DFT results

HSE predicts that F6 K3 Sc1 [C2/m, monoclinic] has an energy of formation of -3.45 eV per atom.
r²SCAN predicts that the Ga3 Rh1 Sc2 (10-10) surface [P63/mmc, hexagonal] (9.1 Å thick film) has a work function of 3.52 eV.
LDA predicts that Mo at the Fe position in Fe1 Nb2 V3 [R-3m, rhombohedral] (1 of 4 replaced) has a density of states within about 0.4 eV of the Fermi level of 0.946 states/eV per atom.
GGA-PBEsol gives the Mo8 Nb1 (110) surface [I4/mmm, tetragonal] (13.3 Å thick film) a density of states within about 0.2 eV of the Fermi level of 0.745 states/eV per atom.
HISS+SOC predicts that TiTaNb3C4 [Cm] (remark: doubtful: it includes the strain energy of another functional's geometry) has an energy of mixing from TiNb4C4 and TiTa4C4 in the I4/m structure of -1.152 meV/atom.
TASK gives a (001)-cut slab of Hf1 In2 O5 (roughly 11 angstroms thick, using the ordered phase's crystallographic axes, outermost indium atoms replaced by scandium) an electron affinity of 0.73 eV.
GGA-PBEsol gives a neutral vacant Sb site (site 3 of 7) in Ga6 In1 Sb7 [P1, triclinic] (cell size N_atoms = 28) a mean outward shift of the defect site's first shell of neighbours of -0.310 Å and a largest shift of a host atom of 0.912 Å.
HSE predicts that Hf2N2Se [P63/mmc] has a volume of 14.9 Å³ per atom.
r²SCAN gives the Ag5 Hf1 Mg4 (110) surface [P4/mmm, tetragonal] (9.0 Å thick film) a work function of 4.00 eV.
LDA predicts that Al at the Cu position in Cu1 Li2 O4 Rh1 [P2/m, monoclinic] (1 of 4 replaced) (remark: doubtful: it includes the strain energy of another functional's geometry) has a substitution energy of -6.54 eV.
PET-OMat-S (machine-learned potential) gives SnSi3Ge4C8 [Fmm2] a volume of 12.0 Å³ per atom.
PBEsol+D3(BJ) gives the Cd1 Te1 (001) surface [Pnma, orthorhombic] (15.3 Å thick film) an ionization potential of 5.20 eV. Experiment gives Cd1 Te1 (phase not stated) an ionisation energy of 5.78 eV (photothreshold).
r2SCAN+D3(BJ) predicts that the In2 Mg1 Sr2 (100) surface [P4/mbm, tetragonal] (15.8 Å thick film) has a density of states within about 0.2 eV of the Fermi level of 0.741 states/eV per atom.
r²SCAN predicts that neutral Nb on the Hf site (site 2 of 2) in Hf5 N6 Nb1 [R32, rhombohedral] (cell size N_atoms = 48) has a mean outward shift of the defect site's first shell of neighbours of -0.018 Å and a largest shift of a host atom of 0.025 Å.
vdW-DF3-opt2 gives Si1 Ta1 Zr1 [P4/nmm, tetragonal] (remark: doubtful) a density of states within about 0.2 eV of the Fermi level of 0.399 states/eV per atom.
HSE predicts that the ordered K1.5Na1.5Bi (11-20) surface [P3m1, trigonal] (14.1 Å thick film) has a calculated band gap of 0.37 eV.